Calculated properties

Crystal; Space group; Case; Method; Remark; Result
baddeleyite (ZrO2); -; La–Nb defect pair (La_Zr–Nb_Zr), charge -1, spin 1/2, about C1 symmetry, nucleus: Nb with 7 O at 1.98 to 2.29 Å, part of the defect and with the most spin; PBEsol on HSE06 geometries; not checked against measurements; ⁹³Nb quadrupolar coupling constant (C_Q) -101 MHz
monoclinic HfO2; P2_1/c; Nb–vacancy defect pair (Nb_Hf–Vac_O), charge -2, spin 1/2, on the O site with 4 Hf at a mean 2.20 Å, about C1 symmetry, nucleus: Nb with 6 O at 2.08 to 2.36 Å, part of the defect and with the most spin; hybrid DFT (HSE06); not checked against measurements; "⁹³Nb quadrupolar coupling constant (C_Q) -31.3 MHz; η 0.76"